Simulation summary

[WC] Si [Ia-3, #206], uniaxially strained by +3.6% along [001], zero transverse strain: strain energy = 12.71 meV per atom, uniaxial stress (tension positive) = 6.143 GPa
[DFT (r2SCAN)] In5N2As2Sb [R3m, #160], under uniaxial strain of +1% in the [0001] direction: strain energy = 0.851 meV per atom, uniaxial stress (tension positive) = 1.200 GPa
[DFT (PBEsol)] hafnium platinum germanide (HfPtGe) [Pnma, #62]: G_Hill = 89.43 GPa, isotropic Young's modulus in the Voigt–Reuss–Hill (VRH) scheme = 232.8 GPa, Poisson's ratio from the Hill-averaged bulk and shear moduli = 0.301, longitudinal sound speed in the polycrystalline material = 4.580 km s⁻¹, vt (polycrystal) = 2.442 km s⁻¹, elastic Debye temperature θD = 319.3 K
[DFT (r2SCAN)] Au8Bi2Sb [C2/m]: mean density of states in a window of roughly ±0.4 eV centred on EF = 0.367 states/eV per atom
[rVV10] intermetallic HfCr4Al3 [P4/mmm, #123], fixed TaCr4Al3 cell: mean density of states in a window of roughly ±0.2 eV centred on EF = 0.764 states/eV per atom, spin polarisation near the Fermi level = -7.60 %, largest atomic spin magnetic moment = 2.364 Bohr magnetons, magnetocrystalline anisotropy energy E_MCA (positive favors an easy axis) = 0.296 meV per atom, magnetocrystalline anisotropy energy per unit volume (positive values favor an easy axis) = 3.305 MJ/m³, orbital magnetic moment μL of the most magnetic species = -0.034 Bohr magnetons
[hybrid DFT (HSE06)] intermetallic HfMn2Cu [P4/mmm, #123]: calculated electronic band gap = 0.00 eV
[DFT (PBEsol)] Tl3ClBr2 [P-3m1] (remark: doubtful): directionally averaged hole effective mass (harmonic mean) = 0.369 m0
[DFT (PBEsol)] PbTiGeO5 [C2/c, #15], under an applied pressure of 16 GPa: volume = 11.6 Å^3/atom